DFT results

| crystal | case | functional | remark | result |
|---|---|---|---|---|
| reaction Ru(hfac)2(CO)2* → Ru(hfac)2(CO)* + CO* on Ru(0001) precovered with 3.8 CO per nm² | 1.59 nm² cell, hfac: hexafluoroacetylacetonate | rev-vdW-DF2 | this method missed its lab check on clean surfaces' barriers; any barrier to entering the layer is left out | apparent activation barrier, referenced to the gas-phase reactant -2.70 eV |
| reaction IrCp(CO)2* → Ir(cyclo[CCHCHCHCH])(CO)2* + H* on Ir(111) precovered with 1.2 (Cp) per nm² | in-plane cell area 1.61 nm² | r²SCAN+rVV10//rev-vdW-DF2 | the same calculation in rev-vdW-DF2 missed its lab check on clean surfaces' barriers | apparent activation barrier, referenced to the gas-phase reactant -3.17 eV; change in transition-state energy from the clean surface, with both energies relative to the gas 0.29 eV |
| SiH(CH3)3(ads) → Si(CH3)3(ads) + H(ads) on Mo(110) at an I precoverage of 5.3 nm⁻² | in-plane cell area 1.12 nm² | optB88-vdW//rev-vdW-DF2 | the same calculation in rev-vdW-DF2 missed its lab check on clean surfaces' barriers; any barrier to entering the layer is left out | apparent activation barrier, referenced to the gas-phase reactant 0.31 eV |
| reaction Rh(C2H4)2(acac)* → Rh(CH3C(O)CHC(CH2)O)(C2H4)2* + H* on Rh(111) precovered with 10.2 H per nm² | 1.57 nm² cell, acac: acetylacetonate | optB88-vdW//rev-vdW-DF2 | the same calculation in rev-vdW-DF2 missed its lab check on clean surfaces' barriers; any barrier to entering the layer is left out | apparent activation barrier, referenced to the gas-phase reactant -1.56 eV |